DD-PBE0 on r²SCAN geometries predicts that Ir interstitial in a-La₂Hf₂O₇ (charge -1, Fermi level at mid-gap, mean over cells' lowest sites) (remark: not checked against measurements; a learned potential made the glass) has a solution energy referenced to the isolated Ir atom of -3.01 eV. HSE06//r²SCAN+rVV10 predicts that H-passivated Si(111) slab, one H per top Si atom, with 5.2 HF per square nanometre adsorbed on it (1.15 nm² cell) (remark: a rebuilt layer, which a real surface needn't reach; r2SCAN+rVV10 missed its lab check on level shifts) has an E_HOMO of the slab's top half (vs. vacuum level) of -6.21 eV and a local LUMO energy in the slab's upper half (vacuum level as zero) of -4.31 eV.